First-principles data

monoclinic ordered CdTe0.5Se0.5 (Cm, monoclinic) / DFT-LDA / energy relative to the composition-weighted average of CdSe and CdTe in their P63mc forms 14.35 meV/atom